crystal & space group & system & theory & remark & result \\
\hline
Sr2B2S5 & P1 & - & HSE & - & length of lattice vector a 5.697 Å; unit-cell edge length b 6.065 Å; c-axis lattice parameter 8.065 Å \\
HfZrS2Se2 & - & F-for-S substitution (F_S) (next to 2 Hf and 1 Zr) in a sheet, on 1 of 12 sublattice sites & GGA-PBEsol & - & energy of substitution -2.0 eV \\
monoclinic intermetallic Mg6InGa5 & C2/m, monoclinic & (0 1 0) surface, 19.3 Å thick layer & GGA-PBEsol & - & work function Φ 3.8 eV \\
Y3GaSi3 & Imm2 & (100) surface, 9.7 Å film & r²SCAN+SOC & doubtful: it includes the strain energy of another functional's geometry & surface energy γ 1.2 J/m2 \\
cubic strontium indium oxide (Sr3InO) & Pm-3m, cubic & Si-for-In substitution (Si_In), on 1 of 7 sublattice sites & r²SCAN & - & energy of substitution 0.0 eV \\
stibnite Sb2S3 & Pnma & sheet, 1 layer & r²SCAN+D3(BJ) & - & nearest-neighbor distance averaged over all atoms 2.491 Å; geometric thickness (center to center of the outermost atoms) 4.860 Å; length of lattice vector a 3.798 Å; unit-cell edge length b 11.12 Å \\
BaSrAu4 & Immm & (100) surface, 9.5 Å film & r²SCAN+SOC & - & work function Φ 3.3 eV \\
Ba2NbIrO6 & Fm-3m & Bi substituting for Ba, 1 in 8 & r²SCAN & doubtful & total spin moment m_s of the cell 0.997 μB \\